First-principles data

We ran r2SCAN meta-GGA on oxygen vacancy with incorporated hydrogen near the interface between amorphous HfO2 and the amorphous SiO2 beneath it (2.0 Å from interface 1 on the amorphous HfO2 side) (remark: one site in one model; a metastable level in HSE06; the passivant doesn't stay bonded at the defect; a nearby site is lower; a lower state of another sort isn't counted; includes a wider rearrangement of the stack; the same calculation in HSE06 missed its lab check) and found that its +3/+2 CTL referenced to the VBM of amorphous HfO2 is 3.25 eV.